First-principles data

AgCoRuF6 [P-31c] | r2SCAN+U | average QTAIM charge of Ag: 0.85 e | average QTAIM charge of Co: 1.55 e | average QTAIM charge of Ru: 1.79 e | average QTAIM charge of F: -0.70 e
AgGa5Sn [P4/mmm] | r2SCAN | average QTAIM charge of Ag: -0.25 e | average QTAIM charge of Ga: 0.02 e | average QTAIM charge of Sn: 0.13 e
LaAu2Al2 [P4/nmm] | r2SCAN | average QTAIM charge of La: 1.60 e | average QTAIM charge of Au: -2.38 e | average QTAIM charge of Al: 1.58 e
Sc3Mg3Pt2Au [P-62m] | r2SCAN | average QTAIM charge of Sc: 1.59 e | average QTAIM charge of Mg: 1.49 e | average QTAIM charge of Pt: -3.00 e | average QTAIM charge of Au: -3.22 e
Ba8PdAu3 [R-3m] | r2SCAN+rVV10 | average QTAIM charge of Ba: 0.83 e | average QTAIM charge of Pd: -1.69 e | average QTAIM charge of Au: -1.62 e
Sr4Ca4CuCo7O24 [Cm] | r2SCAN+U | average QTAIM charge of Sr: 1.62 e | average QTAIM charge of Ca: 1.63 e | average QTAIM charge of Cu: 1.39 e | average QTAIM charge of Co: 1.76 e | average QTAIM charge of O: -1.11 e
Sc11Rh4In9 [Cmmm] | r2SCAN | average QTAIM charge of Sc: 1.45 e | average QTAIM charge of Rh: -1.74 e | average QTAIM charge of In: -1.00 e
LaMg2In [P4/mmm] | r2SCAN | average QTAIM charge of La: 0.97 e | average QTAIM charge of Mg: 0.45 e | average QTAIM charge of In: -1.86 e
Ca2Y2Rh3 [R-3m] | r2SCAN | average QTAIM charge of Ca: 1.25 e | average QTAIM charge of Y: 1.54 e | average QTAIM charge of Rh: -1.86 e
IrPd2Sb6 [P-31m] | r2SCAN | average QTAIM charge of Ir: -0.82 e | average QTAIM charge of Pd: -0.59 e | average QTAIM charge of Sb: 0.33 e
Zr2Ru5GaB2 [P4/mbm] | r2SCAN | average QTAIM charge of Zr: 1.70 e | average QTAIM charge of Ru: -0.59 e | average QTAIM charge of Ga: 0.26 e | average QTAIM charge of B: -0.36 e
Tb6FeSb2 [P-62m] | r2SCAN+rVV10 | average QTAIM charge of Tb: 1.05 e | average QTAIM charge of Fe: -2.34 e | average QTAIM charge of Sb: -1.98 e
La2AuZn [Pmma] | r2SCAN | average QTAIM charge of La: 1.32 e | average QTAIM charge of Au: -1.57 e | average QTAIM charge of Zn: -1.07 e
Hf3Pd4In2 [P-3m1] | r2SCAN | average QTAIM charge of Hf: 1.46 e | average QTAIM charge of Pd: -1.11 e | average QTAIM charge of In: 0.04 e
TmVO4 [I41/a] | r2SCAN | average QTAIM charge of Tm: 2.29 e | average QTAIM charge of V: 2.31 e | average QTAIM charge of O: -1.15 e
Cs2ReClF5 [I4mm] | r2SCAN | average QTAIM charge of Cs: 0.93 e | average QTAIM charge of Re: 2.39 e | average QTAIM charge of Cl: -0.62 e | average QTAIM charge of F: -0.72 e